Simulation summary

We ran DFT-r2SCAN on an extra La atom in amorphous Zr2Al2O7 (charge +3, mean over cells) (remark: a learned potential made the glass) and found that its Bader atomic charge of La at the migration starting point is 2.20 e, its initial-state total magnetic moment for migration is 0.0 μ_B, its distance from La to its nearest atom at the start of migration is 2.33 Å and its glass strain energy at the initial minimum of the migration path is 4.56 eV.

When La migration by the vacancy mechanism in RuSi (Pm-3m) (on Si's site, paired with a vacancy of Si) is calculated with DFT-r2SCAN, the Bader atomic charge of lanthanum in the transition-state configuration is 1.05 e, the m_La at the TS is 0 μ_B, the relaxation volume ΔV_rel at the transition state is 18.4 Å3, the closest La-Ru contact in the saddle-point configuration is 2.67 Å and the closest La-Si contact in the saddle-point configuration is 3.00 Å.

When La diffusion via vacancies in CMo (P-6m2) (on Mo's site, paired with a vacancy of Mo) is calculated with DFT-r2SCAN, the Bader charge of La in the lowest-energy configuration is 1.31 e, the magnetic moment of the lanthanum atom in the minimum-energy configuration is 0 μ_B, the relaxation volume Ω_rel of the lowest-energy state is 6.3 Å3, the nearest lanthanum-carbon separation in the lowest-energy state is 2.30 Å and the nearest lanthanum-molybdenum separation in the lowest-energy state is 2.91 Å.

When La migration by the interstitial mechanism in WN (Pm-3m) is calculated with DFT-r2SCAN (remark: a structure wasn't relaxed in its final electronic state), the Bader atomic charge of lanthanum in the transition-state configuration is 1.41 e, the m_La at the TS is 0 μ_B, the relaxation volume ΔV_rel at the transition state is 23.3 Å3, the closest La-N contact in the saddle-point configuration is 2.22 Å and the closest La-W contact in the saddle-point configuration is 2.85 Å.

When an excess La atom in non-crystalline ZrSiO4 (charge +3, mean over cells) is calculated with DFT-r2SCAN (remark: a learned potential made the glass), the Bader atomic charge of La at the migration starting point is 2.30 e, the initial-state total magnetic moment for migration is 0.0 μ_B, the distance from La to its nearest atom at the start of migration is 2.31 Å and the glass strain energy at the initial minimum of the migration path is 3.45 eV.